Calculated properties

[PET-MAD-S 1.6 (machine-learned potential)] Sc3As2Te in C2/m: shear modulus (VRH average) = 53.09 GPa, Hill Young's modulus E_H = 129.3 GPa, ν_VRH = 0.218, longitudinal wave speed c_L in a polycrystal = 5.343 km/s, transverse sound velocity v_t of the polycrystalline aggregate = 3.208 km/s, θ_D from elastic constants = 376.4 K
[HSE06] Y3ScPt4Ag4 in Cm: mean atomic volume = 19.9 Å^3/atom
[r2SCAN] Zn2PAt(110) slab in I-42d, thickness t = 6.3 Å: CBM depth below vacuum = 3.62 eV
[SCC-DFTB (tight binding)] Ag4Si in P-421c (remark: without LO-TO splitting): maximum zone-center phonon frequency (no LO-TO splitting) = 228 1/cm
[r2SCAN] CaSc2SiN4 in Cmcm, O substituting for N (next to 1 Si), 1 in 16: calculated largest spacing between adjacent energy levels near the Fermi level = 1.615 eV, calculated gap between the highest occupied and lowest unoccupied levels = 0.000 eV
[LDA] ordered HfMo0.5W0.5O5 in Pm: formation energy referenced to the Pm phases of HfWO5 and HfMoO5 = 0.328 meV/atom
[r2SCAN] MgRhZn(001) slab in I4/mmm, thickness t = 6.8 Å: nearest-neighbor distance averaged over all atoms = 2.598 Å, z_max − z_min of the slab's atomic positions = 4.846 Å, minimum nearest-neighbour distance = 2.522 Å
[r2SCAN] Pt6Al7InSi in P1: transverse sound velocity v_t of the polycrystalline aggregate = 2.753 km/s, θ_D from elastic constants = 361.1 K
[r2SCAN] Ag3Cu4 in Cm: minimum nearest-neighbour distance = 2.469 Å
[r2SCAN] FeCu2Al4 in Fmmm: mean atomic volume = 13.7 Å^3/atom
[LDA] hexagonal Sb2Te in P-3m1, Se substituting for Te (6-fold site), 1 in 12 (remark: doubtful): average DOS within approximately ±0.4 eV of the Fermi level = 0.151 states/eV per atom
[LDA] ordered PbSe0.5Te0.5 in Pmm2, neutral v_Te defect, 32-atom simulation cell, with respect to the elemental phases: formation energy E_f = 1.93 eV